Calculated properties

Within ωB97M-V//ωB97X-D3(BJ), the reaction GaI3(g) + e⁻ → GaI2⁺(g) + I(g) + 2e⁻ (remark: not checked against measurements) is found to have a thermodynamic threshold energy at 0 K of 10.10 eV.
Within ωB97X-D3(BJ), the MoH(O)2Br···SiBr(NH2)3 product complex formed from MoO2Br2 and SiH(NH2)3 in the gas phase (singlet; second reactant: a molecular model of a hydride on nitride; surface modeled: silicon nitride) is found to have an entropy minus the summed entropies of the isolated reactants, all at 1 bar and 298 K of -197.1 J/(mol K), a d(Mo–Si) of the additional bond between the reactants of 3.04 angstrom, a MBO of the extra Mo–Si bond between the two reactants of 0.13, a d(Mo–N) of the additional bond between the reactants of 2.43 angstrom, a MBO of the extra Mo–N bond between the two reactants of 0.29 and an overall charge on the first reactant's atoms by Hirshfeld (stockholder) partitioning of -0.29 e.